monoclinic HfO2 in P21/c, Pb on Hf's site, net spin 1 μB at charge -1 and 0 μB at charge -2 / DD-r2SCAN (remark: one charge is never the lowest (negative U); such values missed their lab check) / relaxation energy (charge -1, from the geometry of charge -2) 1.06 eV / Huang Rhys factor (charge -1, from the geometry of charge -2) 20 / effective phonon energy (charge -1, along the -1/-2 configuration coordinate) 48 meV / relaxation energy (charge -2, from the geometry of charge -1) 1.11 eV / Huang Rhys factor (charge -2, from the geometry of charge -1) 21 / effective phonon energy (charge -2, along the -1/-2 configuration coordinate) 46 meV
(0001) surface of β-Si3N4 with NH2 and NH coverages of 6.0 and 6.0 nm⁻², adsorbed atomic O, θ = 0.67 nm⁻² / r2SCAN on r2SCAN+rVV10 geometries (remark: at best metastable, as a reacted form is lower) / shift of the vacuum level by the adsorbate (relative to the adsorbate-free surface) 0.36 eV
amorphous 2:3:1 indium-gallium-zinc oxide, O atom (bonded to 1 In and 2 Ga; 3.31 Å from the defect) at interstitial H (charge -1; as a hydroxyl; nearest metals Ga at 2.5 Å, Ga at 2.7 Å, In at 2.8 Å, In at 3.0 Å and Ga at 3.2 Å) / HSE06 on r2SCAN geometries (remark: such values missed their lab check; a learned potential made the glass; it may ionize in a larger cell; metals trap two of the electrons, and in HSE06 such forms are almost never as stable as charge +1) / quadrupole coupling C_Q of ¹⁷O 6.15 MHz
NiAl in Pm-3m, random distribution of interstitial hydrogen, 6.1 for every 100 atomic sites of the perfect crystal / r2SCAN on PBEsol geometries / rough share of the projected density of states at the Fermi level (on Ni) 91 % / rough share of the projected density of states at the Fermi level (on Al) 9 % / rough share of the projected density of states at the Fermi level (on H) 0.0 %